Calculated properties

Calculations on the recoil ejection of F from the surface of fluorinated monoclinic ZrO$_{2}$(-111) at a coverage of 18.0 F nm⁻² (F recoil of 8.559 eV, one trajectory, polar 25° from the outward normal, azimuth random among open directions, F outermost with 1 F-Zr bond to the surface, 1.33 nm² cell, 0 K) with r²SCAN molecular dynamics yield a highest force resisting the escape of F from the surface of 3.98 eV/Å, a fluorine height increase Δh at peak force of 0.56 Å, an emission angle with respect to the normal at the moment the fluorine escapes the surface of 48 deg, an in-plane kinetic energy of F on leaving the surface of 1.29 eV, a kinetic energy E$_{k}$ of the slab as the fluorine atom comes free of the surface of 0.23 eV and a maximum substrate atom displacement at the moment of F escape of 0.30 Å.
With HISS, we obtain for N added to a regular As-As bond near the interface of Al$_{2}$O$_{3}$ on the As-terminated (001) face of In$_{0.5}$Ga$_{0.5}$As (1.2 Å deep in In$_{0.5}$Ga$_{0.5}$As, interface 1, top As-terminated In$_{0.5}$Ga$_{0.5}$As(001)/Al$_{2}$O$_{3}$ interface) (remark: one site in one model; includes a wider rearrangement of the stack; not checked against measurements) an E$_{b}$(N) at constant q = +1 (vs. free N atom, E$_{b}$ > 0 means bound) of 3.52 eV, an E$_{b}$(N) at constant q = 0 (vs. free N atom, E$_{b}$ > 0 means bound) of 3.37 eV, a binding energy (BE) relative to gas-phase atomic N (E$_{F}$ − E$_{VBM}$ = 0 in In$_{0.5}$Ga$_{0.5}$As, positive means bound) of 3.52 eV and a binding energy with respect to free atomic nitrogen for a mid-gap Fermi level in In$_{0.5}$Ga$_{0.5}$As (positive means favourable) of 3.37 eV.
With RPBE//rev-vdW-DF2, we obtain for SiH$_{2}$Cl$_{2}$* → SiH$_{2}$Cl* + Cl* on Si-terminated PtSi(011) (b < a < c) with 15.8 Si nm⁻² preadsorbed (slab cell with a surface area of 1.58 nm²) (remark: the search may have missed a lower arrangement of the layer; it binds differently on the clean surface) a ΔE$_{TS}$ relative to the clean surface (gas-phase reference for both) of 0.04 eV.
With DD-PBE0 on HSE06 geometries, we obtain for the point defect Au$_{Hf}$ in ordered Hf$_{0.5}$Zr$_{0.5}$O$_{2}$ [#7] (polar orthorhombic phase, Hf and Zr in alternate (001) planes, charge -2, spin 1/2, about C1 symmetry, nucleus: Zr with 7 O at 2.05 to 2.23 Å, 3.44 Å from the atom with the most spin) a net spin within the atom's Voronoi cell of 0.000 electrons.
With DFT (r2SCAN), we obtain for Au substituting for Si near the interface of HfO$_{2}$/SiO$_{2}$ on Si$_{0.75}$Ge$_{0.25}$(001) pseudomorphically strained to Si (3.0 Å below interface 1 on the Si$_{0.75}$Ge$_{0.25}$ side, top SiO$_{2}$/Si$_{0.75}$Ge$_{0.25}$(001) interface) (remark: one site in one model; shallow levels aren't counted) an equilibrium charge state with E$_{F}$ = E$_{VBM}$ of Si$_{0.75}$Ge$_{0.25}$ of 0.00 e and a q(E$_{F}$ = E$_{CBM}$), Si$_{0.75}$Ge$_{0.25}$ of -1 e.
With r²SCAN on HSE06 geometries, we obtain for Ga on Mg's site next to a vacancy of Mg in MgO [Fm-3m] (charge 0, spin 1/2, about Cs symmetry, nucleus: Mg with 6 O at 2.01 to 2.23 Å, 2.23 Å from the atom with the most spin) (remark: HSE06, which gave the structure, may spread the hole too far; the isotropic part lacks core polarization) a ²⁵Mg Fermi contact term a$_{iso}$ of 4.30 MHz and a b(²⁵Mg) = (A∥ − a)/2 of -0.61 MHz.
Calculations on the reaction Ni(CH2CHCH2)(Cp)* → Ni(Cp)* + CH2CHCH2* on Al/Ni-terminated NiAl(110) precovered with 5.3 CH3 per nm² (slab cell with a surface area of 0.94 nm²) with r²SCAN+rVV10//rev-vdW-DF2 (remark: the same calculation in rev-vdW-DF2 missed its lab check on clean surfaces' barriers; DFT didn't follow the whole path) yield an activation barrier relative to the adsorbed reactant of 1.15 eV and an E$_{TS}$ relative to the gas-phase reactant of 0.44 eV.
With PBEsol on r²SCAN+rVV10 geometries, we obtain for an MFM capacitor at V = 0 (film: Pca21 Hf$_{0.5}$Zr$_{0.5}$O$_{2}$ (001), both electrodes: TiN (111) with Ti termination) (8 cation planes thick, ordered alloy, rock-salt TiN strained to fit the film, abrupt single-domain model, polarization counted from cubic fluorite, with Ta in place of all the outermost cations and 1/2 O added for each outermost cation at its top interface, polarized toward the top interface) (remark: not checked against measurements) an out-of-plane electric field in the film (negative when opposite to the polarization) of 1.2 MV/cm.
Calculations on an In atom (bonded to 5 O; 3.37 Å from the defect) at an O vacancy (charge +2; the missing O was bonded to 3 In; nearest metals In at 2.3 Å, In at 2.4 Å, In at 3.3 Å, In at 3.4 Å and In at 4.0 Å) in amorphous In$_{2}$O$_{3}$ with DFT (r2SCAN) (remark: such values missed their lab check, which had only other elements; a learned potential made the glass; includes a lasting rearrangement of the glass) yield a ¹¹⁵In quadrupolar coupling constant C_Q of 185 MHz and an asymmetry η$_{Q}$ of the quadrupole coupling tensor of 0.59.
Calculations on the etch step (*N)2(*NH)SiF + HF(g) + HF(g) → (*N)(*NH)SiF2 + *NH + HF(g) (HF breaking the Si-N back bond (to *N), with a second HF as the proton's relay) on β-Si$_{3}$N$_{4}$(0001) with 6.0 × 10¹⁴ OH/cm² and 6.0 × 10¹⁴ NH/cm² (A$_{cell}$ = 1.50 nm²) with HSE06-D3(BJ)//r²SCAN+rVV10 with a CCSD(T) cluster correction (remark: r2SCAN+rVV10 missed its lab check on barriers; the surface is metastable, as it has a lower form) yield an E$_{a}$ (from the adsorbed state) of 1.42 eV.
Calculations on the band of the Ga-O stretch of O bonded to Ga, In and Zn (mixed with the Zn-O stretch of O bonded to two Ga and two Zn; one mode per cell) at the reacting site after the step O-H* + ZnEt2 → O-ZnEt* + C2H6 on amorphous InGaZnO4 with 6.9 OH per nm² (1.2 nm² cell) with r²SCAN+rVV10 (remark: not checked against measurements; one small patch, and a learned potential made the glass; noisy force constants; the product may have lower forms; less sure, as it couples to atoms that were held) yield an IR intensity per cell from the dynamic dipole normal to the surface of 20 km/mol.
Calculations on V_O with 2 added H near the a-ZrO$_{2}$/a-Al$_{2}$O$_{3}$ interface (0.1 Å from interface 1 on the amorphous Al$_{2}$O$_{3}$ side) with HISS (remark: one site in one model; shallow levels aren't counted; the passivant doesn't stay bonded at the defect; includes a wider rearrangement of the stack) yield an equilibrium charge state for E$_{F}$ = E$_{VBM}$ of a-ZrO$_{2}$ of 4 e and a stable charge state at the CBM of amorphous ZrO$_{2}$ of -1 e.
Calculations on Ir(100) slab, initially bare, with F surface coverage of 10.2 atoms per square nanometre (1.18 nm² slab cell) with r²SCAN+rVV10 (remark: from a provisional projection) yield an initial mean ICOHP of intact Ir–Ir backbonds, surface Ir later bonded to 1 added F of -1.62 eV and a mean ICOHP of the intact Ir–Ir back bonds after modification, for surface Ir bonded to 1 added F of -1.58 eV.
With RPBE at r²SCAN's lattice, we obtain for the P$_{N}$-Ga$_{i}$ associate in GaN (charge +1, C1 symmetry, local vibrational mode: the highest of 4 found about its light atoms, in a phonon gap) (remark: its lab check passed, but had no case like this) a vibrational frequency in the harmonic approximation of 480 1/cm.
Calculations on an anatase TiO$_{2}$ supercell of 16 formula units with 1 Dy substituting for Ti and 1 F for O (stress-free P1 structure, lowest-energy arrangement identified, parent anatase axes, a ≤ b) with DFT (LDA) (remark: not checked against measurements; functionals give different space groups) yield a length of lattice vector a of 3.746 Å, a b-axis length of 3.764 Å, a unit-cell edge length c of 9.702 Å, a V$_{cell}$/Z of 34.20 Å^3 and a maximum lattice angle deviation from 90° of 0.2 deg.
With hybrid DFT (HSE06), we obtain for V_O near the a-Y$_{2}$O$_{3}$/a-SiO$_{2}$ interface (5.6 Å from interface 1 in a-SiO$_{2}$, coordinated by 2 Si) (remark: one site in one model; includes a wider rearrangement of the stack; an unsure charge correction; this method missed its lab check) a (+2/0) charge transition level above the a-Y$_{2}$O$_{3}$ VBM of 1.67 eV, an energy from the +2/0 transition level up to the amorphous Y$_{2}$O$_{3}$ CBM of 3.48 eV, a (+2/0) charge transition level above the a-SiO$_{2}$ VBM of 3.10 eV and an energy from the +2/0 transition level up to the amorphous SiO$_{2}$ CBM of 4.37 eV.